Computed values

BiAl₂Se₄ in P4/nnc by HSEsol → volume 27 Å³/atom